Calculated properties

1. hydroxylated monoclinic HfO2(001), with 7.6 bridging OH per nm², surface Hf atom (bonded to 6 O, and to O of the adsorbate; 1.1 Å below the adsorbate-free surface's top heavy atom) beside reacted hexafluoroacetylacetone (enol) (split into C5HF6O2 (on Hf) and H (on O)), coverage 0.95 per nm²: r2SCAN ΔSCF on r2SCAN+rVV10 geometries (remark: its lab check passed, but had no case like this; other products may be lower; less sure for a transition metal in a compound) ΔBE(Hf 4f7/2) vs. the substrate peak 0.46 eV, initial-state component of the Hf 4f7/2 binding energy shift with respect to the substrate line 0.31 eV, core-hole screening contribution to the Hf 4f7/2 BE shift relative to the substrate signal 0.15 eV
2. uncovered (0001) face of cobalt, Hf atom (bonded to 4 Br, and to 3 Co of the surface) of intact adsorbed HfBr4, surface coverage 1.19 nm⁻²: RPBE ΔSCF on r2SCAN+rVV10 geometries (remark: not checked against measurements; about the mean of a spin-split line; less sure for a transition metal in a compound) XPS chemical shift of Hf 4f7/2 vs. Hf bonded to 4 Br in HfBr4(g) (adsorbate-free surface work function added) -3.21 eV
3. clean anatase-TiO2(101) slab, Hf atom (bonded to 4 I, and to 2 O of the surface) of intact adsorbed HfI4, surface coverage 0.86 nm⁻²: r2SCAN ΔSCF on r2SCAN+rVV10 geometries (remark: not checked against measurements; less sure for a transition metal in a compound) hafnium 4f7/2 core-electron binding energy shift (ΔCEBE) from Hf bonded to 4 I in gaseous HfI4 -1.27 eV, ΔBE_initial(Hf 4f7/2) vs. Hf bonded to 4 I in HfI4(g) -0.22 eV, final-state term of ΔBE(Hf 4f7/2) vs. gas-phase HfI4 (reference Hf bonded to 4 I) -1.05 eV